DFT results

crystal; case; functional; remark; core-level Ru 3d5/2 binding-energy shift (relative to the substrate's own line) [eV]
bare (110) face of RuAl; "surface Ru atom (bonded to 6 Al and 4 Ru, and to F of the adsorbate; 0.1 Å above the adsorbate-free surface's top heavy atom) beside intact adsorbed CF3, adsorption density 1.00 nm⁻²"; PBEsol ΔSCF on r²SCAN+rVV10 geometries; "its lab check passed, but had no case like this; at best metastable, as a reacted form is lower"; -0.05